| compound | symmetry | case | theory | result |
|---|---|---|---|---|
| Cu2HgSiS4 | No. 121 | T = 300 K | r2SCAN | phonon frequency below which 50% of the heat is carried 27 cm-1; phonon frequency below which 90% of the heat is carried 86 cm-1 |
| mixed-valence perovskite CsAuCl3 | - | - | r2SCAN+rVV10 | mean on-site force constant Φ_ii of Cs 18 N/m; mean on-site force constant Φ_ii of Au 198 N/m; mean on-site force constant Φ_ii of Cl 74 N/m |